First-principles data

[r²SCAN] RuY₅Zn₄ [P4/mmm]: Bader volume averaged over Y sites = 16.9 Å3, Bader volume averaged over Ru sites = 28.1 Å3, Bader volume averaged over Zn sites = 26.9 Å3
[r²SCAN] Au₂PdZn₂ [R3̄m]: intraband plasma frequency = 6.70 eV, RMS Fermi velocity = 11.3 ×10⁵ m/s, interconnect figure of merit ρλ = 13.2 ×10⁻¹⁶ Ω m², ω_p,min = 5.01 eV, highest plasma frequency ω_p in any direction = 7.40 eV, resistivity scaling figure of merit ρλ for the best axis = 11.1 ×10⁻¹⁶ Ω m²